First-principles data

| Formula | System | Theory | net atomic charge of chromium from intrinsic atomic orbitals [e] | IAO charge on the SO4 ligand [e] | q_IAO(OH ligand) [e] | Average IAO charge per water ligand [e] | IAO partial charge of the most positively charged hydrogen atom [e] | Spin density condensed to the chromium atom |
|---|---|---|---|---|---|---|---|---|
| water-solvated [Cr(SO4)(OH)(H2O)4] complex | octahedral, quartet, ligand bound by 1 sulfuryl O; ligand, in any protonation state: sulfate | ωB97M-V/SMD//B3LYP-D4 with no outer waters | 1.53 | -1.52 | -0.56 | 0.14 | 0.445 | 2.90 |